Calculated properties

tetragonal InAgGeTe₄ (#82) by r2SCAN+rVV10 => rms displacement at 298 K (Ag, c) 0.159 Å, rms displacement at 298 K (Ag, perpendicular to c) 0.153 Å, rms displacement at 298 K (In, c) 0.126 Å, rms displacement at 298 K (In, perpendicular to c) 0.131 Å, rms displacement at 298 K (Ge, c) 0.112 Å, rms displacement at 298 K (Ge, perpendicular to c) 0.116 Å
tetragonal Hf₂Ba₃O₇ (#139) by r2SCAN => rms displacement at 298 K (Ba, c) 0.074 Å, rms displacement at 298 K (Ba, perpendicular to c) 0.085 Å, rms displacement at 298 K (Hf, c) 0.060 Å, rms displacement at 298 K (Hf, perpendicular to c) 0.053 Å, rms displacement at 298 K (O, c) 0.092 Å, rms displacement at 298 K (O, perpendicular to c) 0.098 Å
LaAgMgTe3 (P21/m) by r2SCAN+rVV10 => rms displacement at 298 K (Ag, a) 0.156 Å, rms displacement at 298 K (Ag, b) 0.128 Å, rms displacement at 298 K (Ag, c) 0.120 Å, rms displacement at 298 K (La, a) 0.111 Å, rms displacement at 298 K (La, b) 0.089 Å, rms displacement at 298 K (La, c) 0.103 Å
tetragonal La₂BaS₄ (#122) by r2SCAN+rVV10 => rms displacement at 298 K (Ba, c) 0.087 Å, rms displacement at 298 K (Ba, perpendicular to c) 0.087 Å, rms displacement at 298 K (La, c) 0.082 Å, rms displacement at 298 K (La, perpendicular to c) 0.090 Å, rms displacement at 298 K (S, c) 0.091 Å, rms displacement at 298 K (S, perpendicular to c) 0.095 Å
RbSbF6 (R-3) by r2SCAN => rms displacement at 298 K (Rb, c) 0.168 Å, rms displacement at 298 K (Rb, perpendicular to c) 0.156 Å, rms displacement at 298 K (Sb, c) 0.149 Å, rms displacement at 298 K (Sb, perpendicular to c) 0.123 Å, rms displacement at 298 K (F, c) 0.201 Å, rms displacement at 298 K (F, perpendicular to c) 0.170 Å
RbMnF4 (P21/c) by r2SCAN+U => rms displacement at 298 K (F, a) 0.131 Å, rms displacement at 298 K (F, b) 0.137 Å, rms displacement at 298 K (F, c) 0.136 Å
Sr3Ga3N5 (P-1) by r2SCAN => rms displacement at 298 K (N, a) 0.083 Å, rms displacement at 298 K (N, b) 0.089 Å, rms displacement at 298 K (N, c) 0.085 Å
orthorhombic MnK₂S₂ (#72) by r2SCAN+rVV10 => rms displacement at 298 K (S, a) 0.144 Å, rms displacement at 298 K (S, b) 0.135 Å, rms displacement at 298 K (S, c) 0.117 Å
NH4ZnBP2O8 (P-1) by r2SCAN => rms displacement at 298 K (N, a) 0.139 Å, rms displacement at 298 K (N, b) 0.138 Å, rms displacement at 298 K (N, c) 0.142 Å, rms displacement at 298 K (H, a) 0.203 Å, rms displacement at 298 K (H, b) 0.206 Å, rms displacement at 298 K (H, c) 0.208 Å
Zr3Al4C6 (R-3m) by r2SCAN => rms displacement at 298 K (Zr, c) 0.052 Å, rms displacement at 298 K (Zr, perpendicular to c) 0.051 Å, rms displacement at 298 K (Al, c) 0.061 Å, rms displacement at 298 K (Al, perpendicular to c) 0.062 Å, rms displacement at 298 K (C, c) 0.061 Å, rms displacement at 298 K (C, perpendicular to c) 0.061 Å
Na5Y4Si4O16F (I-4) by r2SCAN => rms displacement at 298 K (O, c) 0.091 Å, rms displacement at 298 K (O, perpendicular to c) 0.089 Å, rms displacement at 298 K (F, c) 0.119 Å, rms displacement at 298 K (F, perpendicular to c) 0.093 Å
orthorhombic TlKBr₄ (#52) by r2SCAN+rVV10 => rms displacement at 298 K (K, a) 0.178 Å, rms displacement at 298 K (K, b) 0.200 Å, rms displacement at 298 K (K, c) 0.209 Å, rms displacement at 298 K (Tl, a) 0.170 Å, rms displacement at 298 K (Tl, b) 0.197 Å, rms displacement at 298 K (Tl, c) 0.190 Å